Calculated properties

Q: What does HSE06 hybrid DFT give for vacancy-ordered double perovskite Rb2TiCl6 (Fm-3m)?
A: The computed energy band gap is 3.5 eV.